{"compound": "trinickel boride (Ni3B)", "space_group": "No. 82", "system": "(110) surface, 11.8 Å thick", "method": "HSE06", "work function [eV]": 4.99}
{"compound": "LaIr2SnSb", "space_group": "P4/nmm", "system": "(100) surface, 4.4 Å film", "method": "PBEsol", "work function [eV]": 3.78}